Formula & Space group & Case & Theory & Volume [Å³/atom] \\
\hline
AlFe$_2$Mo & I4/mmm & -4.5% biaxial strain in the (001) plane & SevenNet-l3i5 (machine-learned potential) & 13 \\
MoW$_3$O$_{12}$ & P4mm & - & GGA-PBE & 14 \\
niobium phosphide (NbP) & I4$_1$md & - & GGA-PBE & 16 \\
Al$_3$Ag & P4/mmm & -3% biaxial strain in the (001) plane & EAM (force field) & 16 \\